Simulation summary

crystal  symmetry  case  functional  result
AgGaS2  No. 166  +0.75% shear strain between [11-20] and [1-100]  MACE-MPA-0+D3(BJ) (machine-learned potential)  strain energy 0.099 meV atom⁻¹; σ_shear 0.212 GPa
PdS2O5  No. 15  +2.4% biaxial strain in the (010) plane  PBEsol+DMFT  largest long-lived d-shell local moment in the paramagnetic state 0.023 Bohr magnetons; maximum equal-time d-shell moment 0.793 Bohr magnetons
PbI2  -  2D sheet, -1% biaxial strain in its plane  PET-OMat-S (machine-learned potential)  strain energy 0.713 meV atom⁻¹; average in-plane stress (tensile positive) -0.185 N/m
Pt6CdAl  No. 123  on the lattice of Pt6InAl  LDA  DOS within ~0.2 eV of EF 0.828 states/eV per atom
Hf3FeCo2  P4/mmm  -  PET-OMat-S (machine-learned potential)  lowest optical phonon frequency at Γ (imaginary shown as negative) 63.77 cm-1
MgCo2BiO6  R3  -  OFR2  DOS within ~0.2 eV of EF 0.389 states/eV per atom
TiMo7  No. 65  -  SevenNet-l3i5 (machine-learned potential)  formation energy per atom -0.04 eV atom⁻¹
CdPt2Al  No. 123  on the lattice of MgPt2Al  HSE06  computed E_gap 0.00 eV
CaSb2RuO6  R3  -4.5% uniaxial strain along [0001], other dimensions held  HSE06  net magnetization 0.20 Bohr magnetons per atom
InGa3Sb3As7  R3m  on the lattice of InGa3Al3As7  HISS  computed E_gap 0.00 eV
Pb3CdSnTe5  No. 160  +1.6% biaxial strain in the (0001) plane  HSE06  computed smallest valence-to-conduction band gap at the same k-point 0.980 eV
LaY2ScP4  Imma  -0.75% biaxial strain in the (001) plane  PET-OMAD-S (machine-learned potential)  strain energy 1.190 meV atom⁻¹; average of the two in-plane principal stresses (tension taken as positive) -1.161 GPa